Computed values

harmonic transition-state theory on optB88-vdW//rev-vdW-DF2 gives *W(CH₃)Br → *W(CH₃) + *Br over W(110) (remark: the same calculation in rev-vdW-DF2 missed its lab check on barriers) a log₁₀ of the forward rate constant kf (s⁻¹) at 200 °C of 7.3, a log₁₀ of the forward rate constant kf (s⁻¹) at 300 °C of 8.2, a log₁₀ of the forward rate constant kf (s⁻¹) at 400 °C of 8.9 and a base-10 logarithm of the per-site reverse rate constant in s⁻¹ at 300 °C and unit coverages of 9.6.
r2SCAN+rVV10 predicts that the band of the rock of NH2 bonded to Si (mixed with the motion of the slab's own bonds; 3 modes per cell) at the reacting site before the step N-H* + Hf(NEtMe)4 → N-Hf(NEtMe)3* + HNEtMe on α-cristobalite SiO₂(101) with a surface NH₂ density of 4.9 nm⁻² (computational cell 1.6 nm² in area) (remark: such values missed their lab check in r2SCAN+rVV10; one of several forms of this termination) has a harmonic vibrational frequency of the band's lowest mode of 914 1/cm and a maximum harmonic wavenumber among the band's modes of 920 1/cm.
RPBE//rev-vdW-DF2 gives the reaction Ta(N(CH3)2)5(g) + 2 SiH4(g) → TaSi2(s) + 5 CH3NCH2(g) + 13/2 H2(g) (remark: this method missed its lab check, putting depositions too far uphill) an electronic contribution to the reaction energy of 3.81 eV, a ΔG at 200 °C with each gas at 1 bar of -2.87 eV, a ΔG at 300 °C with each gas at 1 bar of -4.05 eV and a ΔG at 400 °C with each gas at 1 bar of -5.25 eV.
r2SCAN gives a freestanding 1.21-nm-thick (110)-oriented thin film of cubic NiAl (Pm3̄m) (6 layers of atoms, upper face decorated with ordered hydrogen adatoms at an areal density of 8.6 nm⁻²) (remark: this method missed its lab check on elements' work functions) a (Φ_top + Φ_bottom)/2 of 4.58 eV.
rev-vdW-DF2 gives S_Co in CoSi(100) (Co/Si-terminated, site depth 4.3 Å) (S displaced from the lattice site after relaxation) a z(S) − z(top atoms of clean surface) of -3.35 angstrom, a deviation of the sulfur atom from the regular lattice position of 1.03 angstrom, a distance between S and the closest Co atom of 2.19 angstrom, a distance between S and the closest Si atom of 2.30 angstrom, a q_Bader(S) of -0.97 e and a max. host atom displacement of 1.20 angstrom.
transition-state theory with Eckart tunneling on ωB97M-V//ωB97X-D3(BJ) predicts that the vapor-phase conversion of Zn(C₂H₅)₂ and OH into Zn(CH₃CH)(C₂H₅) and H₂O by an abstraction mechanism (remark: in ωB97M-V at 300 °C it's limited by collisions, so only an upper bound; overstated, as the saddle lies below the reactants) has a common logarithm of the high-pressure limiting rate coefficient in cm³ molecule⁻¹ s⁻¹ at 100 °C of -9.2, a common logarithm of the high-pressure limiting rate coefficient in cm³ molecule⁻¹ s⁻¹ at 200 °C of -9.2, a common logarithm of the high-pressure limiting rate coefficient in cm³ molecule⁻¹ s⁻¹ at 300 °C of -9.2 and a common logarithm of the high-pressure limiting rate coefficient in cm³ molecule⁻¹ s⁻¹ at 400 °C of -9.3.
r2SCAN+rVV10 predicts that scandium-doped tetragonal ZrO₂ (space group P42/nmc) with Sc on 6.25% of its cation sites and compensating vacancies on 1.56% of its O sites (Zr₃₀Sc₂O₆₃ SQS supercell, one configuration, matched to the polar phase's (111) plane at -2% biaxial strain, own lowest-energy orientation) (remark: not checked against measurements) has a shortest cell edge in the pseudocubic setting of 5.068 angstrom, an intermediate-length cell edge in the pseudocubic setting of 5.073 angstrom and a longest edge of the pseudocubic cell of 5.181 angstrom.
rev-vdW-DF2 gives the band of the wag of AsH2 bonded to Si (one mode per cell) at the reacting site after the step AsH3(g) → AsH2* + H* (at the two atoms of one dimer (bare Si and bare Ge)) on bare Si(001)-2×1 (computational cell 2.4 nm² in area) (remark: the product may have lower forms) a vibrational frequency in the harmonic approximation of 579 1/cm.
rev-vdW-DF2 gives I in place of one Cu atom 2.1 Å below the Cu(111) surface (remark: metastable, as a structure with a displaced host atom lies over 1 eV lower) a z(I) − z(top atoms of clean surface) of -1.86 angstrom, a deviation of the iodine atom from the regular lattice position of 0.20 angstrom, a distance between I and the closest Cu atom of 2.63 angstrom, a q_Bader(I) of -0.09 e and a max. host atom displacement of 0.46 angstrom.
r2SCAN gives interstitial H in amorphous In-Zn-O with an In/Zn atomic ratio of 1/2 (defect charge -1, hydroxyl bridging Zn and In via its O, with bonds of 1.92 and 2.14 Å respectively, H to next O 1.75 Å) (remark: a learned potential made the glass; this method's wavenumbers just missed their lab check) an O-H stretching vibration wavenumber without anharmonic correction of 3299 1/cm, an O-H bond length of 0.984 angstrom and a net Bader charge of H of 0.60 e.
CCSD(T)//ωB97X-D3(BJ) gives the gas-phase ligand-exchange reaction ScCl₃ + AlH₃ → ScHCl₂ + AlH₂Cl (remark: not checked against measurements) a ΔHr(T = 298 K) of 60.2 kJ mol⁻¹.
r2SCAN gives the 10 O atoms (those within 4 Å of the defect) at an O vacancy (charge +2; the missing O was bonded to 2 In and 1 Ga; nearest metals Ga at 2.0 Å, In at 2.4 Å, Zn at 2.8 Å, Ga at 2.8 Å and In at 2.8 Å) in low-density amorphous InGaZnO₄ (4.75 g/cm³) (remark: not checked against measurements; a learned potential made the glass; includes a lasting rearrangement of the glass; without the cell's charged background, about 0.2 eV higher per unit of positive charge) an average initial-state O 1s core-level binding energy shift relative to the same atoms in the defect-free structure of 0.36 eV.
rev-vdW-DF2 predicts that Rh(CH₂CHCH₂)₂ adsorbed on the Rh (211) facet has a net atoms-in-molecules (AIM) charge of the adsorbate of -0.18 e, a work function change upon adsorption at one adsorbate per 1.07 nm² of -0.83 eV and an ω_max of the adsorbate (harmonic) of 3072 1/cm.
ωB97M-V/C-PCM//B3LYP-D4 with no outer waters and a literature proton hydration energy predicts that the aqueous equilibrium [CeCl(H2O)7]²⁺ ⇌ [CeCl(OH)(H2O)6]⁺ + H⁺ (remark: the same calculation in ωB97M-V/SMD missed its lab check) has a pKa (25 °C) of 2.7.
RPBE on rescaled PBEsol geometries predicts that a freestanding 0.43-nm-thick (101̄0)-oriented thin film of hexagonal Co (P6₃/mmc) (4 atomic layers thick, both Co surface layers 0.71 Å above the subsurface layer as cut, current in the [12̄10] direction at 300 K) (remark: not checked against measurements) has a G_ball/W (ΔEF = -0.2 eV) of 8.02 G₀/nm, a G_ball/W (ΔEF = -0.1 eV) of 7.65 G₀/nm, a G_ball/W (ΔEF = +0.1 eV) of 8.43 G₀/nm and a G_ball/W (ΔEF = +0.2 eV) of 8.20 G₀/nm.
ωB97M-V/C-PCM//B3LYP-D4 gives the SiF₃-OAs(OH)₂ + HF₂⁻ reaction in water (Si–O cleavage, cluster model of arsenic-doped oxide) (3 added explicit waters, c(etchant) = 1 mol/L, along the associative path) (remark: this method missed its lab check) a ΔG(separated reactants → adduct IM3) at 25 °C of -27.2 kJ mol⁻¹, a Gibbs energy of the fourth transition state relative to the separated reactants (Si-F forms and H transfer, 25 °C) of -8.9 kJ/mol, a Gibbs free energy of the fourth intermediate (adduct) relative to the separated reactants at 25 °C of -27.5 kJ mol⁻¹, a ΔG for forming the fifth intermediate, an adduct, from the separate reactants at 25 °C of -45.9 kJ mol⁻¹, a ΔG(TS6, Si–O cleavage) vs. separated reactants at 25 °C of -23.3 kJ mol⁻¹ and a Gibbs energy ΔG of the post-reactive complex relative to the reactants at infinite separation (25 °C) of -50.5 kJ mol⁻¹.